DFT results

1. ordered Ge₀.₅Sn₀.₅O₂ (Pmmm, No. 47): rigid-ion Morse (force field) bulk modulus B0 244 GPa
2. Ni₃Te₂ (P2₁/m, No. 11), (001) face, 15.2 Å film: DFT-PBE work function φ 4.58 eV
3. LiAlBr₄ (Cmmm, No. 65), (100) face, 16.8 Å film: PW91 CBM depth below vacuum 5.36 eV
4. Mo₂RuN₃ (Cc, No. 9), neutral v_N (next to 5 Mo and 1 Ru), 36-atom cell, from the pure elements: DFT-r2SCAN defect formation enthalpy ΔHf 1.60 eV